Calculated properties

Formula & Symmetry & Case & measured & Method & Remark & Result \\
\hline
KRb3SeTe & R3m & - & - & r²SCAN & - & mean electronic relative permittivity 3.164; long-wavelength refractive index (mean over directions) 1.779; birefringence (extraordinary less ordinary index) -0.001 \\
ordered RbIn2I0.5Cl0.5Br2 & Cmmm & - & - & r²SCAN & - & mean electronic relative permittivity 4.282; long-wavelength refractive index (mean over directions) 2.069 \\
pyrochlore-type In2Si2O7 & - & - & - & r²SCAN & - & mean electronic relative permittivity 3.884; long-wavelength refractive index (mean over directions) 1.971; birefringence (extraordinary less ordinary index) 0.000 \\
Na2Ba2BiSb & P-4m2 & - & - & PBEsol & doubtful & mean electronic relative permittivity 7.410; long-wavelength refractive index (mean over directions) 2.722 \\
ordered Cs0.75K0.25HO & P1 & - & - & r2SCAN+D3(BJ) & - & mean electronic relative permittivity 2.664; long-wavelength refractive index (mean over directions) 1.632 \\
ordered Cd0.8Zn0.2Te & R3m & - & - & PBEsol & doubtful & mean electronic relative permittivity 9.144; mean lattice thermal conductivity at 300 K 4.246 W/(m K); lattice thermal conductivity across the c axis at 300 K 4.285 W/(m K); lattice thermal conductivity along the c axis at 300 K 4.168 W/(m K); mean lattice thermal conductivity at 300 K with a single isotope of each element 4.316 W/(m K); long-wavelength refractive index (mean over directions) 3.024 \\
La2ZnHfO6 (lanthanum zinc hafnium oxide) & R-3 & on the lattice of La2ZnPtO6 & - & PBEsol & - & mean electronic relative permittivity 5.155; long-wavelength refractive index (mean over directions) 2.270; birefringence (extraordinary less ordinary index) -0.130 \\
Na2LiInBrCl5 & P1 & - & - & r²SCAN & - & mean electronic relative permittivity 2.650; long-wavelength refractive index (mean over directions) 1.628 \\
RbZnI3 (rubidium zinc iodide) & Cmc21 & - & - & PBEsol & - & mean electronic relative permittivity 3.712; long-wavelength refractive index (mean over directions) 1.927 \\
Mg2 O1 S3 & P21 & - & - & r²SCAN & - & mean electronic relative permittivity 5.113; long-wavelength refractive index (mean over directions) 2.261 \\
TiSi4C5 & P3m1 & - & - & PBEsol & doubtful & mean electronic relative permittivity 9.858; mean lattice thermal conductivity at 300 K 128.6 W/(m K); lattice thermal conductivity across the c axis at 300 K 175.5 W/(m K); lattice thermal conductivity along the c axis at 300 K 34.75 W/(m K); mean lattice thermal conductivity at 300 K with a single isotope of each element 145.5 W/(m K); long-wavelength refractive index (mean over directions) 3.140 \\
SnC (tin carbide) & P42/mnm & - & - & PBEsol & doubtful & mean electronic relative permittivity 9.536; long-wavelength refractive index (mean over directions) 3.088 \\
Be1 Ge2 Mg1 P4 & I-4 & - & - & PBEsol & doubtful & mean electronic relative permittivity 10.70; long-wavelength refractive index (mean over directions) 3.271 \\
ordered In0.5Al0.5P0.5As0.5 & P3m1 & - & - & r2SCAN+D4 & - & mean electronic relative permittivity 8.885; long-wavelength refractive index (mean over directions) 2.981 \\
Ga2S3 (gallium sulfide) & Fddd & - & Ga2S3 (γ, F-43m): electronic permittivity 5.8 (298 K, infrared reflectivity) & r²SCAN & doubtful & mean electronic relative permittivity 8.228; long-wavelength refractive index (mean over directions) 2.868 \\
Al2SiO5 & Pnnm & - & refractive index 1.638 (andalusite, at 589 nm, mean refractive index) & r2SCAN+D3(BJ) & - & mean electronic relative permittivity 2.662; long-wavelength refractive index (mean over directions) 1.631 \\
As1 B2 P1 & P-4m2 & 1 + 1 superlattice & - & r²SCAN & - & mean electronic relative permittivity 9.076; long-wavelength refractive index (mean over directions) 3.013 \\
Pb5ZnSe6 (lead zinc selenide) & C2/m & - & - & PBEsol & doubtful & mean electronic relative permittivity 20.33; long-wavelength refractive index (mean over directions) 4.509 \\
Cl4 I2 Tl2 Zr1 & C2/m & - & - & r²SCAN & - & mean electronic relative permittivity 4.165; long-wavelength refractive index (mean over directions) 2.041 \\
MgIn2S4 (magnesium indium sulfide) & I-42m & - & - & r2SCAN+D3(BJ) & - & mean electronic relative permittivity 4.882; long-wavelength refractive index (mean over directions) 2.209; birefringence (extraordinary less ordinary index) -0.084 \\
ZnCdHfO4 (zinc cadmium hafnium oxide) & Amm2 & - & - & LDA & - & mean electronic relative permittivity 4.912; long-wavelength refractive index (mean over directions) 2.216 \\
ordered Mg0.25Zn0.75Se0.5S0.25Te0.25 & Pm & - & - & r2SCAN+D3(BJ) & - & mean electronic relative permittivity 5.958; long-wavelength refractive index (mean over directions) 2.441 \\
At1 H2 Na3 & I4/mmm & - & - & EV93 & - & mean electronic relative permittivity 3.386; long-wavelength refractive index (mean over directions) 1.840; birefringence (extraordinary less ordinary index) -0.009 \\
In3AlP3Sb & R3m & - & - & r²SCAN & doubtful & mean electronic relative permittivity 10.27; mean lattice thermal conductivity at 300 K 20.14 W/(m K); lattice thermal conductivity across the c axis at 300 K 18.95 W/(m K); lattice thermal conductivity along the c axis at 300 K 22.54 W/(m K); mean lattice thermal conductivity at 300 K with a single isotope of each element 20.36 W/(m K); long-wavelength refractive index (mean over directions) 3.205 \\
RbKZnO2 & I4mm & - & - & AK13 & - & mean electronic relative permittivity 2.514; long-wavelength refractive index (mean over directions) 1.586; birefringence (extraordinary less ordinary index) 0.114 \\
ordered CuAlSe1.5S0.5 & C2 & - & - & PBEsol & doubtful & mean electronic relative permittivity 7.957; long-wavelength refractive index (mean over directions) 2.821 \\
Ba1 Ca1 Cs2 Se4 Zn1 & Cm & - & - & PBEsol & - & mean electronic relative permittivity 4.680; long-wavelength refractive index (mean over directions) 2.163 \\
Hf1 O7 Si2 Sn1 & C2 & - & - & r²SCAN & - & mean electronic relative permittivity 3.822; long-wavelength refractive index (mean over directions) 1.955 \\
ordered AlP0.75As0.25 & I-42m & - & - & HLE16 & - & mean electronic relative permittivity 6.891; long-wavelength refractive index (mean over directions) 2.625 \\
AlIn3O4F4 & P3m1 & - & - & r²SCAN & - & mean electronic relative permittivity 2.942; long-wavelength refractive index (mean over directions) 1.715 \\
ordered Mg0.25Cd0.5Zn0.25S & P-42m & - & - & LDA & - & mean electronic relative permittivity 5.746; long-wavelength refractive index (mean over directions) 2.397; birefringence (extraordinary less ordinary index) 0.013 \\
O7 Sc2 Si1 Sn1 & Cm & - & - & HLE16 & - & mean electronic relative permittivity 3.403; long-wavelength refractive index (mean over directions) 1.845 \\